DFT results

1. Sr2C3 [Fdd2, no. 43]: r²SCAN spontaneous polarisation 4.1 μC/cm², switching barrier upper bound 6.2 meV/atom, polar well depth upper bound 6.2 meV/atom, ideal switching field upper bound 18.1 MV/cm, non-polar reference's energy above the crystal 6.2 meV/atom
2. Mg2RuH4 [Cmcm, no. 63]: r²SCAN nearest neighbours (Ru–H) 1.66 Å, nearest neighbours (Mg–H) 2.09 Å